Computed values

monoclinic Ca1 F5 V1 (C2/c, no. 15) was studied in r2SCAN+U, where its rms displacement along one axis at 0 K (Ca) equals 0.047 Å, its rms displacement along one axis at 0 K (V) equals 0.039 Å and its rms displacement along one axis at 0 K (F) equals 0.070 Å.

monoclinic Bi2 O2 S3 Sr2 (C2/m, no. 12) was studied in r2SCAN, where its rms displacement along one axis at 0 K (Sr) equals 0.043 Å, its rms displacement along one axis at 0 K (Bi) equals 0.035 Å, its rms displacement along one axis at 0 K (O) equals 0.059 Å and its rms displacement along one axis at 0 K (S) equals 0.060 Å.

trigonal Al2 K2 O7 Sb2 (P-3m1, no. 164) was studied in r2SCAN, where its rms displacement along one axis at 0 K (K) equals 0.063 Å, its rms displacement along one axis at 0 K (Al) equals 0.047 Å, its rms displacement along one axis at 0 K (Sb) equals 0.038 Å and its rms displacement along one axis at 0 K (O) equals 0.066 Å.

Within r2SCAN+rVV10, triclinic Br2 Nb1 S2 (P-1, no. 2) is found to have a rms displacement along one axis at 0 K (Nb) of 0.036 Å, a rms displacement along one axis at 0 K (S) of 0.053 Å and a rms displacement along one axis at 0 K (Br) of 0.046 Å.

MoSi2-type Ti2Zn was studied in r2SCAN, where its rms displacement along one axis at 0 K (Ti) equals 0.044 Å and its rms displacement along one axis at 0 K (Zn) equals 0.046 Å.

Cs7Cd3Br13 (I4/mcm) was studied in r2SCAN+rVV10, where its rms displacement along one axis at 0 K (Cs) equals 0.055 Å, its rms displacement along one axis at 0 K (Cd) equals 0.048 Å and its rms displacement along one axis at 0 K (Br) equals 0.060 Å.

Within r2SCAN, fergusonite SmNbO4 is found to have a rms displacement along one axis at 0 K (Sm) of 0.031 Å, a rms displacement along one axis at 0 K (Nb) of 0.033 Å and a rms displacement along one axis at 0 K (O) of 0.057 Å.

Within r2SCAN, monoclinic Ba1 F8 La2 (C2/m, no. 12) is found to have a rms displacement along one axis at 0 K (Ba) of 0.040 Å, a rms displacement along one axis at 0 K (La) of 0.035 Å and a rms displacement along one axis at 0 K (F) of 0.069 Å.

Within r2SCAN, monoclinic N10 Si7 Sr1 (Pc, no. 7) is found to have a rms displacement along one axis at 0 K (Sr) of 0.054 Å, a rms displacement along one axis at 0 K (Si) of 0.039 Å and a rms displacement along one axis at 0 K (N) of 0.051 Å.

Within r2SCAN, gamma-Ge3N4 is found to have a rms displacement along one axis at 0 K (Ge) of 0.032 Å and a rms displacement along one axis at 0 K (N) of 0.047 Å.

orthorhombic P1 Pr1 S1 (Pnma, no. 62) was studied in r2SCAN, where its rms displacement along one axis at 0 K (Pr) equals 0.034 Å, its rms displacement along one axis at 0 K (P) equals 0.051 Å and its rms displacement along one axis at 0 K (S) equals 0.049 Å.

distorted-rutile NbO2 (I4_1/a, no. 88) was studied in r2SCAN, where its rms displacement along one axis at 0 K (Nb) equals 0.032 Å and its rms displacement along one axis at 0 K (O) equals 0.056 Å.

zinc-blende MgTe was studied in r2SCAN+rVV10, where its rms displacement along one axis at 0 K (Mg) equals 0.064 Å and its rms displacement along one axis at 0 K (Te) equals 0.044 Å.

FrZnI3 (Cmc21) was studied in r2SCAN+rVV10, where its rms displacement along one axis at 0 K (Fr) equals 0.050 Å, its rms displacement along one axis at 0 K (Zn) equals 0.053 Å and its rms displacement along one axis at 0 K (I) equals 0.052 Å.

Within r2SCAN, orthorhombic Sm2TiO5 is found to have a rms displacement along one axis at 0 K (Sm) of 0.031 Å, a rms displacement along one axis at 0 K (Ti) of 0.037 Å and a rms displacement along one axis at 0 K (O) of 0.056 Å.

Ti3Zn3C (Fd-3m) was studied in r2SCAN, where its rms displacement along one axis at 0 K (Ti) equals 0.041 Å, its rms displacement along one axis at 0 K (Zn) equals 0.041 Å and its rms displacement along one axis at 0 K (C) equals 0.054 Å.

Within r2SCAN, Sm3MnGaS7 (P63) is found to have a rms displacement along one axis at 0 K (Sm) of 0.037 Å, a rms displacement along one axis at 0 K (Mn) of 0.049 Å, a rms displacement along one axis at 0 K (Ga) of 0.042 Å and a rms displacement along one axis at 0 K (S) of 0.051 Å.

Within r2SCAN, tetragonal Cr1 H2 (I4/mmm, no. 139) is found to have a rms displacement along one axis at 0 K (Cr) of 0.043 Å and a rms displacement along one axis at 0 K (H) of 0.130 Å.

Within r2SCAN+U, NiMnCr2O6 (R3) is found to have a rms displacement along one axis at 0 K (Ni) of 0.038 Å, a rms displacement along one axis at 0 K (Mn) of 0.033 Å, a rms displacement along one axis at 0 K (Cr) of 0.035 Å and a rms displacement along one axis at 0 K (O) of 0.049 Å.

Ta5Sb4 (I4/m) was studied in r2SCAN, where its rms displacement along one axis at 0 K (Ta) equals 0.029 Å and its rms displacement along one axis at 0 K (Sb) equals 0.033 Å.

pre-perovskite PbTiO3 (I4/m, no. 87) was studied in r2SCAN, where its rms displacement along one axis at 0 K (Pb) equals 0.036 Å, its rms displacement along one axis at 0 K (Ti) equals 0.039 Å and its rms displacement along one axis at 0 K (O) equals 0.060 Å.

cubic O8 W2 Zr1 (P2_13, no. 198) was studied in r2SCAN, where its rms displacement along one axis at 0 K (Zr) equals 0.035 Å, its rms displacement along one axis at 0 K (W) equals 0.032 Å and its rms displacement along one axis at 0 K (O) equals 0.069 Å.

rhombohedral Au1 Ga1 O2 (R-3m, no. 166) was studied in r2SCAN, where its rms displacement along one axis at 0 K (Au) equals 0.031 Å, its rms displacement along one axis at 0 K (Ga) equals 0.036 Å and its rms displacement along one axis at 0 K (O) equals 0.050 Å.

Within r2SCAN+rVV10, cubic La4 Sb3 (I-43d, no. 220) is found to have a rms displacement along one axis at 0 K (La) of 0.039 Å and a rms displacement along one axis at 0 K (Sb) of 0.039 Å.

Within r2SCAN, cubic Hf1 Mg6 O8 (Fm-3m, no. 225) is found to have a rms displacement along one axis at 0 K (Mg) of 0.051 Å, a rms displacement along one axis at 0 K (Hf) of 0.027 Å and a rms displacement along one axis at 0 K (O) of 0.052 Å.

Within r2SCAN+rVV10, triclinic P1 S2 Se2 Y1 (P-1, no. 2) is found to have a rms displacement along one axis at 0 K (Y) of 0.044 Å, a rms displacement along one axis at 0 K (P) of 0.048 Å, a rms displacement along one axis at 0 K (Se) of 0.047 Å and a rms displacement along one axis at 0 K (S) of 0.056 Å.

Within r2SCAN, orthorhombic Hf1 Li1 Rb1 S3 (Cmcm, no. 63) is found to have a rms displacement along one axis at 0 K (Rb) of 0.054 Å, a rms displacement along one axis at 0 K (Li) of 0.081 Å, a rms displacement along one axis at 0 K (Hf) of 0.034 Å and a rms displacement along one axis at 0 K (S) of 0.052 Å.

Within r2SCAN, Pr(OH)3 (P63/m) is found to have a rms displacement along one axis at 0 K (Pr) of 0.033 Å, a rms displacement along one axis at 0 K (O) of 0.064 Å and a rms displacement along one axis at 0 K (H) of 0.159 Å.

sodalite-type Cd4Al6O12Te was studied in r2SCAN, where its rms displacement along one axis at 0 K (Cd) equals 0.041 Å, its rms displacement along one axis at 0 K (Al) equals 0.044 Å, its rms displacement along one axis at 0 K (O) equals 0.058 Å and its rms displacement along one axis at 0 K (Te) equals 0.039 Å.

Within r2SCAN, monoclinic K4Mo2O6S2·3H2O (C2/c, no. 15) is found to have a rms displacement along one axis at 0 K (K) of 0.067 Å, a rms displacement along one axis at 0 K (Mo) of 0.044 Å, a rms displacement along one axis at 0 K (O) of 0.078 Å, a rms displacement along one axis at 0 K (H) of 0.149 Å and a rms displacement along one axis at 0 K (S) of 0.067 Å.

Within r2SCAN, orthorhombic Mg2 O1 S1 (Pmmn, no. 59) is found to have a rms displacement along one axis at 0 K (Mg) of 0.055 Å, a rms displacement along one axis at 0 K (O) of 0.052 Å and a rms displacement along one axis at 0 K (S) of 0.050 Å.

Within r2SCAN, rhombohedral Cr4 La1 Se8 (R-3m, no. 166) is found to have a rms displacement along one axis at 0 K (La) of 0.041 Å, a rms displacement along one axis at 0 K (Cr) of 0.046 Å and a rms displacement along one axis at 0 K (Se) of 0.044 Å.